Within PBEsol, MgLa2ZrO6 [P21/c] is found to have an elastic Debye temperature of 486.1 K. trigonal Rb₂KAt₃ [P3̄m1] was studied in PBEsol, where its elastic Debye temperature equals 91.86 K.